Computed values

Q: What does one-shot HSE06 on r2SCAN+rVV10 orbitals and geometries give for a free-standing (111) film of 2 cation layers cut from rhombohedral (R3) HfO2 (indexed on a 5.1 × 5.1 × 5.1 Å cell, bare, faces named by its polarization as cut) (remark: not checked against measurements)?
A: The energy of the parent bulk crystal relative to the bulk monoclinic (P21/c) phase is 211.0 meV per cation.

Task: estimate the LDA on r2SCAN+rVV10 geometries result for an unsupported 3-cation-layer ZrO2 (011) slab cleaved from the antipolar Pbca phase (pristine surface, indexed using lattice parameters 10.1, 5.3 and 5.1 Å) (remark: not checked against measurements).
Answer: energy of the parent bulk crystal relative to the bulk monoclinic (P21/c) phase 26.4 meV per cation